Computed values

At the r2SCAN level, monoclinic CaPdNpSe3 in No. 11 shows an electric field gradient Vzz at Ca of 0.96 ×10²¹ V/m², an asymmetry parameter η of the Ca EFG tensor of 0.36, a magnitude of the Ca quadrupole coupling constant of 0.947 MHz and a highest ν_NQR(Ca) of 0.200 MHz.
According to r2SCAN+rVV10, HgInAlTe2Se2 in P1 has a mercury 5d occupation number per atom of 10, an occupied Hg 5d band center relative to the valence band maximum of -6.70 eV, an indium 5s occupation number per atom of 1.1, an occupied In 5s band center relative to the valence band maximum of -5.94 eV, an indium 5p occupation number per atom of 1.7 and an aluminum 3p occupation number per atom of 1.8.